formula & case & functional & remark & core-level Ge 3d5/2 binding-energy shift (relative to Ge bonded to 4 O in gaseous Ge(OMe)4) [eV] & final-state (screening) part of the Ge 3d5/2 shift (relative to Ge bonded to 4 O in gaseous Ge(OMe)4) [eV] \\
\hline
silanol-terminated SiO$_{2}$ (α-cristobalite, (101) face) with 4.9 single ≡Si–OH sites per nm² & Ge atom (in C8H24GeO2SbSi2; bonded to 2 O and Sb, and to O of the surface) of the adsorbed product of the step O-Ge(OMe)3* + Sb(SiMe3)3 → O-Ge(OMe)2(Sb(SiMe3)2)* + SiMe3(OMe) (earlier: Ge(OMe)4 binds at O-H and loses OMe as MeOH), adsorbed at an areal density of 0.61/nm² & r²SCAN ΔSCF on r²SCAN+rVV10 geometries & not checked against measurements; a 3p hole stands in for the 3d one; the product may have lower forms; less sure, as electrons probably drifted into a level that the hole pulls down & -0.39 & -1.30 \\